compound & symmetry & theory & result \\
\hline
CaCoPH & P4/nmm & r²SCAN & ΔE_f -0.83 eV atom⁻¹ \\
NdAgSe2 & No. 113 & r2SCAN+rVV10 & mean atomic volume 26.2 A^3/atom \\